1. Zn2Ru2CaB (P4/mmm, no. 123), neutral V_B defect, simulation box of 24 atoms: HISS D(E) averaged from about 0.4 eV below to about 0.4 eV above EF 0.517 states/eV per atom